With PBEsol, we obtain for Sb at the Se position in Pb4S3Se (space group Pmmm, orthorhombic) (1 in every 4 substituted) a calculated gap between the highest occupied and lowest unoccupied levels of 0.000 eV.
Calculations on Zn at the Bi position in a sheet of bismuth(III) oxybromide (BiOBr) (1 in every 8 substituted) with PBEsol yield an a-axis lattice constant of 3.856 Å, a thickness d from the bottommost to the topmost atom of 5.678 Å, a mean distance between the dopant and its 4 nearest neighbours of 2.026 Å and a relative variation of the area per atom of -1.799 %.